First-principles data

crystal	system	method	remark	most stable charge state [e]
amorphous ZrSiO4 with one added Mo atom	εF = Eg/2, referenced to the VBM	r2SCAN+rVV10 on r2SCAN geometries	not checked against measurements; a learned potential made the glass; a higher charge may be more stable	2